Crystal  Space group  Functional  Result
monoclinic AsF6NO2  C2/m  r2SCAN+rVV10  average atomic basin volume of arsenic from Bader analysis 5.0 Å^3; average atomic basin volume of nitrogen from Bader analysis 6.4 Å^3; average atomic basin volume of oxygen from Bader analysis 12.3 Å^3; average atomic basin volume of fluorine from Bader analysis 14.0 Å^3
RbKGa2H8  R-3  DFT (r2SCAN)  average atomic basin volume of rubidium from Bader analysis 28.4 Å^3; average atomic basin volume of potassium from Bader analysis 23.4 Å^3; average atomic basin volume of gallium from Bader analysis 18.1 Å^3; average atomic basin volume of hydrogen from Bader analysis 13.8 Å^3
Ba3Ni3Ga8  Immm  DFT (r2SCAN)  average atomic basin volume of barium from Bader analysis 26.6 Å^3; average atomic basin volume of nickel from Bader analysis 17.4 Å^3; average atomic basin volume of gallium from Bader analysis 20.8 Å^3
tetragonal AsFeNi6  P4/mmm  DFT (r2SCAN)  average atomic basin volume of iron from Bader analysis 10.1 Å^3; average atomic basin volume of nickel from Bader analysis 10.7 Å^3; average atomic basin volume of arsenic from Bader analysis 14.2 Å^3
RhPdBi2  P-3m1  DFT (r2SCAN)  average atomic basin volume of rhodium from Bader analysis 19.2 Å^3; average atomic basin volume of palladium from Bader analysis 19.5 Å^3; average atomic basin volume of bismuth from Bader analysis 24.4 Å^3
tetragonal CaGaLa2N  P4/mmm  r2SCAN+rVV10  average atomic basin volume of calcium from Bader analysis 14.8 Å^3; average atomic basin volume of lanthanum from Bader analysis 24.9 Å^3; average atomic basin volume of gallium from Bader analysis 42.9 Å^3; average atomic basin volume of nitrogen from Bader analysis 16.0 Å^3
rhombohedral InPt8Sr3  R3m  DFT (r2SCAN)  average atomic basin volume of strontium from Bader analysis 16.2 Å^3; average atomic basin volume of platinum from Bader analysis 20.6 Å^3; average atomic basin volume of indium from Bader analysis 19.0 Å^3
tetragonal AlRhTi2  I4/mmm  DFT (r2SCAN)  average atomic basin volume of titanium from Bader analysis 13.3 Å^3; average atomic basin volume of rhodium from Bader analysis 22.3 Å^3; average atomic basin volume of aluminum from Bader analysis 12.3 Å^3
monoclinic FeO6V2  P2_1/c  r2SCAN+U  average atomic basin volume of iron from Bader analysis 7.6 Å^3; average atomic basin volume of vanadium from Bader analysis 6.6 Å^3; average atomic basin volume of oxygen from Bader analysis 11.4 Å^3
tetragonal AgGa3Pt12  P4/mmm  DFT (r2SCAN)  average atomic basin volume of platinum from Bader analysis 16.5 Å^3; average atomic basin volume of silver from Bader analysis 13.4 Å^3; average atomic basin volume of gallium from Bader analysis 10.2 Å^3
tetragonal Ag2F8Zn  P4/mcc  DFT (r2SCAN)  average atomic basin volume of zinc from Bader analysis 8.4 Å^3; average atomic basin volume of silver from Bader analysis 14.0 Å^3; average atomic basin volume of fluorine from Bader analysis 13.2 Å^3
monoclinic As3C3Hf2Ta4  C2/c  DFT (r2SCAN)  average atomic basin volume of hafnium from Bader analysis 12.0 Å^3; average atomic basin volume of tantalum from Bader analysis 12.8 Å^3; average atomic basin volume of carbon from Bader analysis 12.6 Å^3; average atomic basin volume of arsenic from Bader analysis 20.8 Å^3
monoclinic BaCsCuF6  C2/m  DFT (r2SCAN)  average atomic basin volume of cesium from Bader analysis 36.4 Å^3; average atomic basin volume of barium from Bader analysis 24.9 Å^3; average atomic basin volume of copper from Bader analysis 7.6 Å^3; average atomic basin volume of fluorine from Bader analysis 16.0 Å^3
orthorhombic Au2LaPd  Cmcm  DFT (r2SCAN)  average atomic basin volume of lanthanum from Bader analysis 20.7 Å^3; average atomic basin volume of palladium from Bader analysis 18.2 Å^3; average atomic basin volume of gold from Bader analysis 23.2 Å^3
tetragonal Au2GeMg3  P4/mmm  DFT (r2SCAN)  average atomic basin volume of magnesium from Bader analysis 5.9 Å^3; average atomic basin volume of gold from Bader analysis 30.1 Å^3; average atomic basin volume of germanium from Bader analysis 29.9 Å^3
cubic Cs2I6Pd  Fm-3m  r2SCAN+rVV10  average atomic basin volume of cesium from Bader analysis 37.5 Å^3; average atomic basin volume of palladium from Bader analysis 16.4 Å^3; average atomic basin volume of iodine from Bader analysis 44.7 Å^3
Na2AuP  Cmcm  DFT (r2SCAN)  average atomic basin volume of sodium from Bader analysis 10.0 Å^3; average atomic basin volume of gold from Bader analysis 30.6 Å^3; average atomic basin volume of phosphorus from Bader analysis 34.7 Å^3
orthorhombic Ag2Ca3Ga2  Pbcm  DFT (r2SCAN)  average atomic basin volume of calcium from Bader analysis 15.7 Å^3; average atomic basin volume of silver from Bader analysis 29.1 Å^3; average atomic basin volume of gallium from Bader analysis 31.9 Å^3
PN2H  P212121  DFT (r2SCAN)  average atomic basin volume of phosphorus from Bader analysis 3.3 Å^3; average atomic basin volume of nitrogen from Bader analysis 16.2 Å^3; average atomic basin volume of hydrogen from Bader analysis 3.0 Å^3
tetragonal GaSiZr4  P4/mcc  DFT (r2SCAN)  average atomic basin volume of zirconium from Bader analysis 18.8 Å^3; average atomic basin volume of gallium from Bader analysis 22.0 Å^3; average atomic basin volume of silicon from Bader analysis 22.1 Å^3
orthorhombic Hf6WZn5  Cmmm  DFT (r2SCAN)  average atomic basin volume of hafnium from Bader analysis 15.9 Å^3; average atomic basin volume of tungsten from Bader analysis 24.9 Å^3; average atomic basin volume of zinc from Bader analysis 18.8 Å^3
orthorhombic SiY2  Pnma  DFT (r2SCAN)  average atomic basin volume of yttrium from Bader analysis 19.6 Å^3; average atomic basin volume of silicon from Bader analysis 37.4 Å^3
hexagonal Fe3GeTi2  P6_3/mmc  DFT (r2SCAN)  average atomic basin volume of titanium from Bader analysis 10.8 Å^3; average atomic basin volume of iron from Bader analysis 13.9 Å^3; average atomic basin volume of germanium from Bader analysis 17.1 Å^3
orthorhombic CuFe2Y6  Immm  DFT (r2SCAN)  average atomic basin volume of yttrium from Bader analysis 22.2 Å^3; average atomic basin volume of iron from Bader analysis 28.0 Å^3; average atomic basin volume of copper from Bader analysis 36.1 Å^3
tetragonal Mn2NbZr  P4/mmm  DFT (r2SCAN)  average atomic basin volume of zirconium from Bader analysis 17.8 Å^3; average atomic basin volume of niobium from Bader analysis 16.8 Å^3; average atomic basin volume of manganese from Bader analysis 17.5 Å^3
orthorhombic ordered Cs0.5Na0.5AcO2  Cmcm  DFT (r2SCAN)  average atomic basin volume of cesium from Bader analysis 35.9 Å^3; average atomic basin volume of sodium from Bader analysis 7.9 Å^3; average atomic basin volume of actinium from Bader analysis 23.6 Å^3; average atomic basin volume of oxygen from Bader analysis 18.3 Å^3
orthorhombic Al4BaMn  Pmma  DFT (r2SCAN)  average atomic basin volume of barium from Bader analysis 28.8 Å^3; average atomic basin volume of manganese from Bader analysis 27.0 Å^3; average atomic basin volume of aluminum from Bader analysis 18.6 Å^3
monoclinic MoNb3W  C2/m  DFT (r2SCAN)  average atomic basin volume of niobium from Bader analysis 15.6 Å^3; average atomic basin volume of tungsten from Bader analysis 20.0 Å^3; average atomic basin volume of molybdenum from Bader analysis 18.2 Å^3
cubic MgO6PoRa2  Fm-3m  DFT (r2SCAN)  average atomic basin volume of radium from Bader analysis 24.6 Å^3; average atomic basin volume of magnesium from Bader analysis 5.0 Å^3; average atomic basin volume of polonium from Bader analysis 11.4 Å^3; average atomic basin volume of oxygen from Bader analysis 14.0 Å^3
Fr3Os2O8  R-3m  DFT (r2SCAN)  average atomic basin volume of francium from Bader analysis 38.8 Å^3; average atomic basin volume of osmium from Bader analysis 14.2 Å^3; average atomic basin volume of oxygen from Bader analysis 18.7 Å^3
monoclinic RhZr4  Cc  DFT (r2SCAN)  average atomic basin volume of zirconium from Bader analysis 19.5 Å^3; average atomic basin volume of rhodium from Bader analysis 27.3 Å^3
Au4AlSn5  C2/m  DFT (r2SCAN)  average atomic basin volume of gold from Bader analysis 25.1 Å^3; average atomic basin volume of aluminum from Bader analysis 7.3 Å^3; average atomic basin volume of tin from Bader analysis 26.8 Å^3